First-principles data

Crystal & Symmetry & System & Theory & Remark & E$_{form}$ [eV] \\
\hline
Al$_{6}$Ni$_{3}$CoRu$_{2}$ & Cmmm & neutral $\mathrm{Al_{Ni}}$ defect (8-fold site), relative to the pure elements, supercell of 36 atoms & DFT-PBE & - & 1.4 \\
ordered Hf$_{0.5}$Zr$_{0.5}$SiO$_{4}$ & I$\bar{4}$m2 & neutral $\mathrm{Hf_{Si}}$ defect (site 2 of 2), relative to the pure elements, supercell of 36 atoms & rVV10 & doubtful: it includes the strain energy of another functional's geometry & 2.0 \\
ordered Ga$_{0.5}$Al$_{0.5}$P$_{0.5}$Sb$_{0.5}$ & Cm & neutral $\mathrm{Al_{Ga}}$ defect, -1.5% biaxial strain in the (10$\bar{1}$0) plane of the ordered structure, 36-atom supercell, referenced to the pure elements & DFT (LDA) & doubtful: it includes the strain energy of another functional's geometry & -0.1 \\
Hf2Ti2P3 & R3 & neutral P interstitial, 28-atom cell, from the pure elements & PET-OMat-S (machine-learned potential) & - & 2.7 \\
ordered Mg$_{0.5}$Zn$_{0.5}$SnO$_{3}$ & R3 & neutral $\mathrm{Va_{Sn}}$ defect (site 2 of 2), relative to the pure elements, supercell of 40 atoms & DFT-PBE & - & 9.9 \\
ordered Mg$_{0.5}$Zn$_{0.5}$O & Cm & neutral $\mathrm{Va_{Mg}}$ defect, in-plane strain: -2% biaxial, plane: (10$\bar{1}$0), cell size: 32 atoms, μ$_{i}$ = μ$_{i}$(pure element) & DFT-PBE & - & 8.2 \\
Ti$_{2}$CN & P$\bar{1}$ & neutral $\mathrm{Va_{Ti}}$ defect (next to 3 C and 3 N), relative to the pure elements, supercell of 32 atoms & PET-OMAD-S (machine-learned potential) & - & 6.1 \\
ordered Si$_{0.75}$Ge$_{0.25}$ & Imm2 & neutral $\mathrm{Ge_{i}}$ defect, 32-atom supercell, Si-rich conditions & DFT-PBE & doubtful & 2.6 \\